Computed values

crystal; space group; system; functional; remark; ⁶³Cu quadrupole coupling constant CQ [MHz]; ηQ
monoclinic HfO2; P2_1/c, No. 14; Ca_Hf-Cu_i pair, charge 0, spin 1/2, about C1 symmetry, nucleus: Cu with 4 O at 1.90 to 1.94 Å, 1 Ca at 2.52 Å and 1 Hf at 2.58 Å, part of the defect and with the most spin; HSE06; not checked against measurements; 23.1; 0.21
ZnO; -; Cu_Zn-S_O pair, charge 0, spin 1/2, about Cs symmetry, nucleus: Cu with 3 O at 1.91 to 2.12 Å and 1 S at 2.22 Å, part of the defect and with the most spin; HSE06; not checked against measurements; 119; 0.00